With r2SCAN+rVV10, we obtain for O* on clean Ni(100) (coverage of 1.04 nm⁻²) a Bader net charge on the adsorbed molecule or its fragments of -1.03 e, a change in work function on adsorption (ΔΦ) of 0.07 eV and an adsorbate spin magnetic moment from Hirshfeld partitioning (absolute value) of 0.15 μB.
With ωB97M-V//ωB97X-D3(BJ), we obtain for the polar dissociation of an isolated YCl₂I molecule to YCl₂⁺ and I⁻ by electron impact (remark: not checked against measurements) a thermodynamic threshold (T = 0 K) of 7.45 eV.
With r2SCAN, we obtain for tetragonal P42/nmc Hf₀.₅Zr₀.₅O₂ with La substituting 3.12% of the cation sites and F substituting 1.56% of the anion sites (zero stress, one Zr₁₆Hf₁₅LaO₆₃F special quasirandom structure (SQS)) (remark: not checked against measurements) a shortest edge length of the pseudo-cubic unit cell of 5.101 Å, an intermediate edge length of the pseudocubic cell of 5.106 Å and a longest pseudocubic lattice constant of 5.236 Å.
With PBE0-D3(BJ)//ωB97X-D3(BJ), we obtain for the gas-phase ion-pair formation e⁻ + Ni(NH2) → Ni⁺ + NH2⁻ + e⁻ (remark: not checked against measurements; the double hybrid and the other functionals disagree) a thermodynamic threshold (T = 0 K) of 9.93 eV.
With HSE06 (partly with r2SCAN force constants) + T-matrix and Boltzmann transport, we obtain for the point defect Au_Si in silicon-I (N_defect = 1e20 cm^-3, charge state -1, free-carrier scattering omitted) (remark: the same calculation in r2SCAN missed its lab check on dopants that give free carriers; rough, as its electronic state depends on the k-points; the force constants are rough) a mean phonon scattering rate at 1 THz due solely to defect-induced IFC changes of 1.2 ns⁻¹, a mean phonon scattering rate at 1.5 THz due solely to defect-induced IFC changes of 9.9 ns⁻¹, a mean phonon scattering rate at 2 THz due solely to defect-induced IFC changes of 77 ns⁻¹, a mean phonon scattering rate at 3 THz due solely to defect-induced IFC changes of 230 ns⁻¹, a mean phonon scattering rate at 4 THz due solely to defect-induced IFC changes of 140 ns⁻¹ and a mean phonon scattering rate at 6 THz due solely to defect-induced IFC changes of 97 ns⁻¹.
Calculations on gaseous Zr(vinyl)(OMe)3⁻ (doublet, anion of: trimethoxo(vinyl)zirconium) with ωB97X-D3(BJ) (remark: the ion is at best metastable) yield a max. bond angle O-Zr-O of 146 °.
With HSE06 on r2SCAN+rVV10 geometries, we obtain for polar orthorhombic (Pca21) HfO2 with Ca on 3.12% of the cation sites and compensating vacancies on 1.56% of the O sites (clamped to the polar phase's (001) plane at +1% biaxial strain, in its own lowest orientation, one quasi-random Hf31CaO63 cell) (remark: not checked against measurements) an energy above the polar Pca2_1 film of -2.6 meV per formula unit.
With PBEsol, we obtain for wurtzite-type AlN with magnesium substituted on 16.7% and silicon on 16.7% of the cation sites ((0001) thin film under -3% biaxial strain, one quasirandom Al₃₂Mg₈Si₈N₄₈ supercell) (remark: not checked against measurements) a unit-cell edge length a of 3.032 Å and a cell length c of 5.084 Å.